First-principles data

Compound  Space group  Method  Result
monoclinic Cu$_2$In$_3$Bi$_2$  #12  HSE  density of states within about 0.2 eV of the Fermi level 0.326 states/eV per atom
cubic DyCuPb  #216  LDA  density of states within about 0.2 eV of the Fermi level 5.794 states/eV per atom; mean Fermi velocity 0.288 10⁵ m/s; spin polarisation near the Fermi level -96.84 %; largest spin moment on one atom 4.734 μB